Q: What does r²SCAN on r²SCAN+rVV10 geometries give for a surface Mo atom (bonded to O and 10 Mo, and to C of the adsorbate; 1.1 Å below the adsorbate-free surface's top heavy atom; one of 2 alike) beside reacted AlMe2Cl (split into CH3AlCl (on Mo and O) and CH3 (on Mo)) on 0.5 ML O(3-fold hollow)/Mo(110)-(2×1) (areal coverage of 0.89 per square nanometer) (remark: other products may be lower)?
A: The ground-state Bader charge of Mo is 0.37 e and the QTAIM charge of Mo in the presence of the core hole, including the hole's charge is -0.05 e.